According to PET-OMAD-S (machine-learned potential), In replacing Si in hexagonal AlC2Nb4Si [P-6m2] (on 1 of 4 sublattice sites) has a substitution energy of 1.07 eV. According to PET-OMat-S (machine-learned potential), hexagonal N4TaW3 [P-6m2] has a bulk modulus of 349 GPa. At the r2SCAN+D3(BJ) level, a sheet of SnAsSe3 [P63mc] (2 layers) shows a work function of 5.12 eV. At the PBEsol level, Al replacing Co in tetragonal CoMnNiPd [P4_2/mmc] (on 1 of 8 sublattice sites) shows a substitution energy of -1.91 eV. According to PBEsol, a (11-20)-oriented surface of rhombohedral Hg3MgS3Se [R3m] (6.3 Å thick film) has a surface energy of 0.33 J/m2. According to PBEsol, MgZn2CdO4 [Pmmm] has a bulk modulus of 167 GPa. According to r2SCAN, a (110)-oriented surface of tetragonal Al3Co2Zn [P4/mmm] (4.0 Å thick film) has a largest spin moment on one atom of 1.335 μB. According to r2SCAN-L, a (110)-oriented surface of tetragonal CoNb2Rh [P4/mmm] (5.9 Å thick film) has a density of states within about 0.2 eV of the Fermi level of 1.246 states/eV per atom.